Q: What does r2SCAN+rVV10//rev-vdW-DF2 give for SiCl2CH3* → SiClCH3* + Cl* on Si-terminated TiSi(210) (b < c < a) (remark: the same calculation in rev-vdW-DF2 missed its lab check)?
A: The barrier height from the adsorbed reactant to the transition state is 0.17 eV.

Q: What does r2SCAN+rVV10//rev-vdW-DF2 give for the reaction CH3C(C)CH3* → CH3C(C)CH2* + H* on Si-terminated Mo5Si3(110) (remark: the same calculation in rev-vdW-DF2 missed its lab check)?
A: The barrier height from the adsorbed reactant to the transition state is 1.18 eV.